Computed values

SiCl3F(ads) on the mixed Ni–Si termination of NiSi(010) (unit cell edges b < a < c) by rev-vdW-DF2 => F-Si bond length within the adsorbate 1.59 Å, Si-Cl bond length within the adsorbate 2.03 Å